Computed values

Y3O4Br [P4/mmm] by hybrid DFT (HSE06) => computed energy band gap 3.0 eV
β-SnS [Cmcm], +1% biaxial strain in the (010) plane by GW (G0W0 from r²SCAN) => computed energy band gap 1.0 eV; vs experiment: unstrained SnS (orthorhombic, Pnma): band gap 1.1 eV (approximate)
FeSi5 [I4/mcm], (001) plane strained biaxially by -3%, remaining dimensions unchanged by hybrid DFT (HSE06) => computed energy band gap 0.0 eV
CFN [P4/nmm] by DSH => computed energy band gap 10.9 eV
HgBe4SSe4 [R3m] by DD-r²SCANH => computed energy band gap 1.8 eV
BaAg2MnO4 [I222] by MS1 => computed energy band gap 0.6 eV
LaGe [P63/mmc], initialized in the wurtzite phase by DFT (PBEsol) => computed energy band gap 0.0 eV; vs experiment: LaGe (Pnma): band gap 0 eV (metallic, no gap)
MgWN2 [P63/mmc] by QSGW => computed energy band gap 1.8 eV
GaInSbAs [Pmm2] by DFT-LDA => computed energy band gap 0.0 eV
Sc2InGaN4 [Ima2] by DFT (PBEsol) => computed energy band gap 1.9 eV
K3CrO4 [I-42m] by WC => computed energy band gap 0.0 eV
Mo4NiGaC2 [P-6m2], on the lattice of V4NiGaC2 by DFT (PBEsol) => computed energy band gap 0.0 eV
SrAg2Te2 [P-3m1] by hybrid DFT (HSE06) => computed energy band gap 1.7 eV
C22H17N [C2], under 1 GPa by DFT-LDA => computed energy band gap 2.8 eV
NaBiW2Se8 [C2/m] by sX-LDA => computed energy band gap 0.2 eV
C5H10N10S2 [P-1] by HISS => computed energy band gap 2.5 eV